According to TASK on r²SCAN geometries, BAs (space group F-43m) doped with Ge to 1.1×10²¹ cm⁻³ (3.12% substitution of As) (neutral dopants arranged periodically, fixed undoped r2SCAN cell, without spin-orbit interaction) (remark: the same calculation in HSE06 missed its lab check) has an optical effective mass (undoped host with as many holes in rigid bands) of 0.311 m_e and a unscreened plasma energy (undoped host with as many holes in rigid bands) of 2.25 eV. According to r²SCAN+rVV10, mode I cleavage on (10-10) in tin disulfide in #164 (1T polytype, cleaved between atomic planes 1.06 Å apart, S-terminated on both sides) has a rigid separation energy (at a rigid opening of 1.05 Å) of 1.028 J/m², a rigid separation energy (at a rigid opening of 1.4 Å) of 1.262 J/m², a rigid separation energy (at a rigid opening of 1.9 Å) of 1.459 J/m², a rigid separation energy (at a rigid opening of 2.6 Å) of 1.601 J/m², a rigid separation energy (at a rigid opening of 3.6 Å) of 1.691 J/m² and a rigid separation energy (rigidly separated, far apart) of 1.768 J/m². At the LAK with a full core hole on r²SCAN geometries level, an O atom (neighbours In at 2.07 Å (which has 5 O), In at 2.13 Å (5 O), In at 2.15 Å (6 O)) in non-crystalline In-Zn oxide of metal composition In:Zn = 2:1 (pristine, quenched model 3, 1 eV broadening, energies calibrated against the measured ZnO peak) (remark: such values missed their lab check; a learned potential made the glass) shows an onset of the O K-edge absorption (where the cross-section reaches 0.25 Mb) of 531.20 eV, a centroid of the O K-edge absorption (over 528 to 548 eV) of 538.37 eV, a peak energy of the O K-edge absorption (1st of 3 peaks) of 533.0 eV, a peak energy of the O K-edge absorption (2nd of 3 peaks) of 538.3 eV and a peak energy of the O K-edge absorption (3rd of 3 peaks) of 547.1 eV. According to rev-vdW-DF2, an ordered monolayer of the alcohol C18H38O (R-OH → RO* + H*, R = octadecyl, H* on a surface anion) on bare tetragonal SrTiO3(001), SrO-ended (grafting density 3.3 molecules/nm², 1 per simulation cell) (remark: this kind of calculation missed its lab check; such changes were mostly too negative) has a change in work function on coating (the step in the vacuum level, with no band bending) of 1.18 eV.